Task: estimate the harmonic transition-state theory on r2SCAN+rVV10//rev-vdW-DF2 result for the reaction MoO(acac)2* → MoO(acac)* + acac* on Mo(321) (acac: acetylacetonate) (remark: the same calculation in rev-vdW-DF2 missed its lab check on barriers).
Answer: log10 of the forward rate coefficient in s⁻¹ at 200 °C 5.7, log10 of the forward rate coefficient in s⁻¹ at 300 °C 7.0, log10 of the forward rate coefficient in s⁻¹ at 400 °C 7.9 and log10 of the backward rate constant in site⁻¹ s⁻¹ at 300 °C and unit coverages -5.8

Task: estimate the binary-encounter-Bethe (BEB) theory on Hartree-Fock orbitals with an ωB97M-V threshold result for gaseous Ru(OH)4 (name: tetrahydroxoruthenium) (remark: not checked against measurements; Hartree-Fock's electronic state may differ from DFT's).
Answer: σ_ion (total, electron impact, 10 eV) 0.0575 Å², σ_ion (total, electron impact, 12 eV) 0.242 Å², σ_ion (total, electron impact, 15 eV) 0.792 Å², σ_ion (total, electron impact, 20 eV) 2.73 Å², σ_ion (total, electron impact, 30 eV) 6.29 Å² and σ_ion (total, electron impact, 50 eV) 9.73 Å²

Task: estimate the r2SCAN+rVV10 result for the band of the rock of CH3 bonded to Si (mixed with the antisymmetric Si-C stretch of CH3 bonded to Si; the 2nd highest in wavenumber of 3 such; 6 modes per cell) on trimethylsilylated amorphous SiO2 (2.1 OSiMe3 nm⁻², 2.1 OH nm⁻²) (1.5 nm² per periodic cell) (remark: not checked against measurements; one small patch, and a learned potential made the glass).
Answer: I_IR per cell (E ⊥ surface) 46 km/mol

Task: estimate the harmonic transition-state theory on r2SCAN+rVV10//rev-vdW-DF2 result for the decomposition of chemisorbed or physisorbed CH3NCH2 to surface-bound CH2NCH2 and H on Hf/N-terminated HfN(100) (remark: the same calculation in rev-vdW-DF2 missed its lab check on barriers; the program warned about an electronic state).
Answer: log10 of the forward rate coefficient in s⁻¹ at 200 °C 7.3, log10 of the forward rate coefficient in s⁻¹ at 300 °C 8.2, log10 of the forward rate coefficient in s⁻¹ at 400 °C 8.8, log10 of the backward rate constant in site⁻¹ s⁻¹ at 300 °C and unit coverages 10.1 and reactive sticking coefficient at 300 °C (log10) 0.0